Computed values

DFT (r2SCAN) run on monoclinic Al2 Zn1 Zr2 (space group C2/m, monoclinic) finished: heat of formation = -0.48 eV/atom
DFT (r2SCAN) run on La2PtZn4Ge3 (space group P-4m2) finished: heat of formation = -0.63 eV/atom